amorphous multicomponent oxide with In, Ga and Zn cations in a mole ratio of 4:2:3, Ga atom (bonded to 4 O; 3.25 Å from the defect) at an O vacancy (charge 0; the missing O was bonded to 1 In, 1 Ga and 2 Zn; nearest metals Ga at 1.7 Å, Zn at 1.9 Å, Zn at 2.0 Å, In at 2.9 Å and Ga at 3.2 Å)
functional: LAK on r2SCAN geometries
remark: such values missed their lab check; a learned potential made the glass
C_Q(⁷¹Ga): 20.9 MHz